First-principles data

orthorhombic SiS2 (Ibam), Br substituting for S, 1 in 32
functional: TASK
net spin magnetic moment per cell: 1.003 Bohr magnetons
maximum spin magnetic moment on a single atom: 0.194 Bohr magnetons

Ge5Si2 (Cm), neutral missing Ge atom (site 7 of 10), 42 atoms per supercell
functional: r²SCAN+rVV10
remark: doubtful: the moment doesn't fit the electron count, so bands are partly filled on this k-mesh
net spin magnetic moment per cell: 1 Bohr magnetons
maximum spin magnetic moment on a single atom: 0.163 Bohr magnetons

dimagnesium silicate (P-3m1), Si-site Bi, 1-in-6 replacement
functional: TASK
net spin magnetic moment per cell: 0.994 Bohr magnetons
maximum spin magnetic moment on a single atom: 0.286 Bohr magnetons

La2GeMoO8 (I-4), neutral Ge vacancy, 48-atom cell
functional: LDA
net spin magnetic moment per cell: 4 Bohr magnetons
maximum spin magnetic moment on a single atom: 0.790 Bohr magnetons

BaB2GeO6 (R-3), Ge-site Ga, 1-in-7 replacement
functional: PBEsol
net spin magnetic moment per cell: 1 Bohr magnetons
maximum spin magnetic moment on a single atom: 0.049 Bohr magnetons

Y2InAlN4 (Pm), neutral missing Y atom (site 1 of 2), 32 atoms per supercell
functional: vdW-DF
net spin magnetic moment per cell: 3 Bohr magnetons
maximum spin magnetic moment on a single atom: 0.575 Bohr magnetons

In6Te2Se3S (P3m1), In-site Pb (site 6 of 6), 1-in-18 replacement
functional: N12
remark: doubtful
net spin magnetic moment per cell: 0.213 Bohr magnetons
maximum spin magnetic moment on a single atom: 0.030 Bohr magnetons

B2 TiCo (Pm-3m)
functional: r²SCAN+rVV10
net spin magnetic moment per cell: 14.05 Bohr magnetons
maximum spin magnetic moment on a single atom: 1.389 Bohr magnetons

CrHfCN (Cm), neutral missing N atom, 32 atoms per supercell
functional: r²SCAN+rVV10
remark: doubtful: the moment doesn't fit the electron count, so bands are partly filled on this k-mesh
net spin magnetic moment per cell: 0.749 Bohr magnetons
maximum spin magnetic moment on a single atom: 2.420 Bohr magnetons

ilmenite-type MgGeO3 (R-3), Er substituting for Mg, 1 in 8
functional: r2SCAN
remark: doubtful
net spin magnetic moment per cell: 2.524 Bohr magnetons
maximum spin magnetic moment on a single atom: 2.579 Bohr magnetons

Fr2CrSe2 (Ibam), Fe substituting for Cr, 1 in 6
functional: HSE06
net spin magnetic moment per cell: 24 Bohr magnetons
maximum spin magnetic moment on a single atom: 3.576 Bohr magnetons

BNbO4 (F-43m), N substituting for O, 1 in 16
functional: r2SCAN
net spin magnetic moment per cell: 1 Bohr magnetons
maximum spin magnetic moment on a single atom: 0.506 Bohr magnetons